Simulation summary

[DFT (PBEsol)] TaZrMo4 (F-43m), fixed HfZrMo4 cell (remark: without LO-TO splitting): highest phonon wavenumber at q = 0 (without LO–TO splitting) = 338 cm-1
[hybrid DFT (HSE06)] Cd2HgZnSe4 (Cm), (001) plane strained biaxially by +0.8%: calculated E_gap = 1.09 eV
[MACE-MPA-0 (machine-learned potential)] Sb2Ti4O11 (C2/m) (remark: without LO-TO splitting): highest phonon wavenumber at q = 0 (without LO–TO splitting) = 879 cm-1
[DFT (r2SCAN)] AcCuOTe (P4/nmm), (001) plane strained biaxially by +2%: strain along the (001) plane normal = -2.502 %